{"formula": "Cs2Y2S3Te", "sg": "P3m1, trigonal", "xc": "vdW-DF2", "electron band mass [mₑ]": 0.52}
{"formula": "NaMoO3F(010)", "sg": "P2_1/m, monoclinic", "case": "slab thickness = 7.4 Å", "xc": "LDA", "remark": "doubtful: it includes the strain energy of another functional's geometry", "specific surface energy [J m-2]": 0.45}
{"formula": "CuBiO3", "sg": "P21/c", "case": "(001) surface, 12.6 Å film", "xc": "PBEsol", "specific surface energy [J m-2]": 0.36}
{"formula": "Cd3S2Se(010)", "sg": "Cc, monoclinic", "case": "slab thickness = 10.9 Å", "xc": "PBEsol", "E_vac − E_VBM [eV]": 5.83}
{"formula": "ZrGeSeTe3", "sg": "Cmc21", "case": "sheet, 2 layers", "xc": "r2SCAN+D3(BJ)-ATM", "electron band mass [mₑ]": 0.49}
{"formula": "ScPd5Te", "sg": "P4/mmm, tetragonal", "case": "C_{i}[0], 28-atom host supercell, chemical potentials taken from the elemental phases", "xc": "optB88-vdW", "remark": "doubtful: it includes the strain energy of another functional's geometry", "energy of formation [eV]": 3.25}
{"formula": "ScPdP(010)", "sg": "Pnma, orthorhombic", "case": "slab thickness = 7.6 Å", "xc": "HSE06", "remark": "doubtful: it includes the strain energy of another functional's geometry", "specific surface energy [J m-2]": 1.75}
{"formula": "Sr2CdAs2(100)", "sg": "Cmc2_1, orthorhombic", "case": "slab thickness = 6.6 Å", "xc": "HSE06", "calculated bandgap [eV]": 0.95}
{"formula": "SnSe3(100)", "sg": "P2_1/m, monoclinic", "case": "slab thickness = 5.6 Å", "xc": "HSE06", "calculated smallest direct gap [eV]": 0.937}
{"formula": "AlB2-type titanium diboride", "case": "Sr_{Ti}, 1 out of 8", "xc": "r2SCAN+rVV10", "average DOS within approximately ±0.4 eV of the Fermi level [states/eV per atom]": 0.178}
{"formula": "K2NaYI6", "sg": "R3, rhombohedral", "case": "Te_{I} (site 2 of 2), 1 out of 18", "xc": "PBEsol", "calculated largest gap near EF [eV]": 2.197, "calculated highest occupied to lowest unoccupied eigenvalue gap [eV]": 0.310}
{"formula": "FeSb2O6", "sg": "P42/mnm", "case": "(100) surface, 4.7 Å film", "xc": "HSE06", "remark": "doubtful: the result may have an error that comes from the set-up or the analysis", "largest single-site spin moment (m_max) [μ_B]": 3.896}
{"formula": "PdNi2Sn4(001)", "sg": "C2/m, monoclinic", "case": "slab thickness = 5.1 Å", "xc": "PBEsol", "remark": "doubtful", "average DOS within approximately ±0.2 eV of the Fermi level [states/eV per atom]": 0.654}
{"formula": "HfTaAu", "sg": "P4/nmm", "case": "(100) surface, 8.6 Å film", "xc": "mBEEF", "work function [eV]": 3.84}
{"formula": "MgNi4P2", "sg": "P4_2/mnm, tetragonal", "case": "V_{Ni}[0], 28 atoms per supercell", "xc": "PBEsol", "average DOS within approximately ±0.4 eV of the Fermi level [states/eV per atom]": 0.545}
{"formula": "Cr3Si-type trimolybdenum silicide", "case": "Au_{Si}, 1 out of 8", "xc": "HLE17", "average DOS within approximately ±0.4 eV of the Fermi level [states/eV per atom]": 0.529}